Calculated properties

r2SCAN+rVV10 predicts that Rb3Sc8S12 in P2/m has a magnetic moment per atom of 0.0 μB/atom.
HSEsol gives Zn2NiRe2TeO14 in P-31c an average volume per atom of 13 Å3/atom.
HISS predicts that Be3B2O3N2 in R3m has a calculated bandgap energy E_g from HISS of 7.73 eV and a calculated E_g^dir − E_g (HISS) of 1.56 eV.
DFT (r2SCAN) gives the point defect V_Mn[0] in MnPt5 in Cmmm a net moment change per monovacancy (ΔM_vac) of -6 μB.
DFT (r2SCAN) predicts that Fe2AsSe3 in P21/c has a modulus of elasticity in shear of 97 GPa and a modulus of elasticity of 230 GPa.
r2SCAN+rVV10 predicts that La5SiTe4 in I4/m has an E_form of -1.7 eV/atom.
DFT (r2SCAN) gives Na2MgGeO4 in Pc a calculated bandgap energy of 4.0 eV.
DFT (r2SCAN) gives GaTi14Sn4RuO40 in P-1 a magnetic moment per atom of 0.0 μB/atom.
DFT (r2SCAN) predicts that HfAu9 in C2/m has a compression modulus of 156 GPa.
r2SCAN+rVV10 predicts that dibarium nitride (Ba2N) in R-3m has a barrier height for layer gliding of 0.13 meV Å⁻² and a sliding barrier ΔE_slide (larger value if there are two inequivalent gaps) of 0.13 meV Å⁻².
hybrid DFT (HSE06) predicts that ordered Ba0.2Ca0.8S in I4/mmm has a calculated bandgap energy of 3.1 eV.
hybrid DFT (HSE06) predicts that MgPH in P2_1/m has an E_form of -0.4 eV/atom.